DFT results

| Crystal | Symmetry | System | Theory | Remark | Result | observed |
|---|---|---|---|---|---|---|
| trigonal Al₆SbAs₅ (10-10) surface | P31m, #157 | d_slab = 12.2 Å | GGA-PBE | doubtful: it includes the strain energy of another functional's geometry | surface energy 0.66 J m⁻² | - |
| orthorhombic WTi (010) surface | Cmmm, #65 | d_slab = 6.8 Å | GGA-PBEsol | - | work function Φ 4.78 eV | - |
| MoRuNi | C2/m | (001) surface, 18.0 Å film | r²SCAN | - | work function Φ 4.81 eV | - |
| PdNiGeSi | Pm | Bi substituting for Ge (next to 2 Ge, 2 Ni and 4 Pd), 1 in 8 | revPBE | doubtful: it includes the strain energy of another functional's geometry | energy of substitution 1.35 eV | - |
| GeSb2Se2Te2 | R3m | S substituting for Se (6-fold site), 1 in 8 | rev-vdW-DF2 | - | cell parameter a 4.143 Å; cell length c 39.99 Å; mean distance between the dopant and its 6 nearest neighbours 2.961 Å; lattice volume change on a per-atom basis -0.618 % | - |
| β-tin-type InSb (100) surface | - | d_slab = 8.7 Å | GGA-PBEsol | - | mean NN distance 2.975 Å; distance between the top and bottom atomic planes of the slab 5.916 Å; shortest nearest-neighbor distance 2.951 Å | - |
| rhombohedral WSSe | R3m, #160 | 2D slab, layer number N = 1 | DFT-LDA | - | cleavage energy Ecl 0.21 J m⁻² | - |
| orthorhombic PtSi (010) surface | - | d_slab = 5.4 Å | DFT-LDA | - | work function Φ 4.93 eV | PtSi (Pnma): work function = 4.97 eV |